Compound, Space group, Functional, Result, measured
hexagonal Zr5Pb3Sn, P6_3/mcm, DFT (r2SCAN), mean interband ε2 from 800 to 2500 nm 27, -
orthorhombic Cs2LiScSb2, Ibam, r2SCAN+rVV10 shifted to the HSE06 gap, refractive index at long wavelengths 2.60; electronic permittivity 6.78; refractive index at 589 nm 3.13; birefringence at long wavelengths 0.232; birefringence at 589 nm 0.382; onset of direct absorption at 1 per μm 1.88 eV, -
triclinic CsIn2WF8, P-1, r2SCAN+U shifted to the HSE06 gap, refractive index at 589 nm (at 4° from c) 0.74; refractive index at 589 nm (at 22° from b) 1.75; refractive index at 589 nm (at 26° from a) 1.76, -
rock-salt NaI, -, hybrid DFT (HSE06), calculated band gap 4.78 eV, "band gap 5.9 eV (rock salt, mostly low-temperature values)"
LaYNi4, F-43m, DFT (r2SCAN), states at the Fermi level 0.42 per eV per atom, -
CaCo2SiP, I4mm, DFT (r2SCAN), interband ε2 (0.5 eV) 51; interband ε2 (0.75 eV) 25; interband ε2 (1 eV) 19; interband ε2 (1.25 eV) 18; interband ε2 (1.5 eV) 19; interband ε2 (2 eV) 12, -
orthorhombic VMnCoPt, Pmmm, DFT (r2SCAN), states at Fermi level with spin-orbit coupling 0.54 per eV per atom; cohesive energy with spin-orbit coupling 4.82 eV/atom, -
trigonal Cs3Ag(SeO4)2, P-3m1, DFT (r2SCAN), electron mass (in the ab plane) 0.45 m_e; electron mass (along c) 0.75 m_e, -
tetragonal RbBS2O8, P4/ncc, DFT (r2SCAN), calculated least direct gap 7.25 eV, -
Cs3CeY2S6, C2/m, r2SCAN+rVV10, site moments (Ce) 0.99 μB, -
Ba2BiCmO6, P21/c, DFT (r2SCAN), hole mass (at 7° from the normal to the ab plane) 0.97 m_e; hole mass (along b) 1.9 m_e; hole mass (at 7° from a) 2.0 m_e, -
trigonal FeZrSbO6, P312, r2SCAN+U, hole mass (in the ab plane) 2.7 m_e; hole mass (along c) 16 m_e, -